Calculated properties

crystal; symmetry; system; method; result
Mg₇Sb; Fm3̄m, No. 225; Cd atom occupying a Mg lattice site (next to 12 Mg), 1/28 substitution; HSE06; density of states within about 0.4 eV of the Fermi level 0.299 states/eV per atom
Co₂AlSiGe; Cm, No. 8; -; SCAN; density of states within about 0.4 eV of the Fermi level 0.347 states/eV per atom
NbCo₄Ni; F4̄3m, No. 216; W atom occupying a Nb lattice site, 1/4 substitution; mBEEF; "density of states within about 0.4 eV of the Fermi level 0.954 states/eV per atom; spin polarisation near the Fermi level -51.91 %; net spin moment of the cell 23.29 μB; largest spin moment on one atom 1.690 μB"
Zr₃Cr₂N₅; C2/m, No. 12; neutral Zr vacancy defect (site 2 of 2), supercell size: 30 atoms; HSE06; "density of states within about 0.4 eV of the Fermi level 0.136 states/eV per atom; spin polarisation near the Fermi level -42.46 %; net spin moment of the cell 14.8 μB; largest spin moment on one atom 2.554 μB"
HfNiSiGe; Pm, No. 6; -; mBEEF; density of states within about 0.4 eV of the Fermi level 0.261 states/eV per atom
ScTi₂Ir₉; P4/mmm, No. 123; Ag atom occupying an Ir lattice site (site 1 of 4), x_Ag = 11.1%; rSCAN; density of states within about 0.4 eV of the Fermi level 0.742 states/eV per atom
V₉Se₈; P1, No. 1; Cl atom occupying a Se lattice site (site 2 of 8), 1/16 substitution; PBEsol; density of states within about 0.4 eV of the Fermi level 0.630 states/eV per atom
β-Ti₃Au; -; Mo atom occupying an Au lattice site, 1/8 substitution; OFR2; density of states within about 0.4 eV of the Fermi level 1.218 states/eV per atom
TiV₂; Fd3̄m, No. 227; -; r2SCAN+rVV10; density of states within about 0.4 eV of the Fermi level 2.230 states/eV per atom
Cu₂CdGeSe₂Te₂; Fmm2, No. 42; -; LDA; density of states within about 0.4 eV of the Fermi level 0.138 states/eV per atom
Ge₄Si₁₁C; Pm, No. 6; neutral Si vacancy defect (site 3 of 11), supercell size: 32 atoms; HSE06; density of states within about 0.4 eV of the Fermi level 0.057 states/eV per atom
Ca₃Pd₄Al₄; I4̄2m, No. 121; neutral Ca vacancy defect, supercell size: 33 atoms; HSE06; density of states within about 0.4 eV of the Fermi level 0.411 states/eV per atom